1. α-cristobalite SiO2(101) surface with 4.9 single silanol groups per nm², band of the bend of OH bonded to Si (the 3rd highest in wavenumber of 3 such; one mode per cell) at the reacting site after the step O-H* + Mo(NtBu)2(NMe2)2 → O-Mo(NtBu)2(NMe2)* + HNMe2, 1.6 nm² cell: DFT-PBEsol (remark: not checked against measurements; the product may have lower forms; less sure, as it couples to atoms that were held) per-cell infrared absorption intensity for light polarized normal to the surface 11 km/mol
2. clean Si(001)-2×1, band of the As-H stretch of AsH2 bonded to Si (the lower in wavenumber of 2 such; one mode per cell) at the reacting site after the step AsH3(g) → AsH2* + H* (at neighbouring atoms of two dimers in one row (bare Si and bare Ge)), 2.4 nm² cell: DFT-PBEsol (remark: not checked against measurements; the product may have lower forms) per-cell infrared absorption intensity for light polarized normal to the surface 4.8 km/mol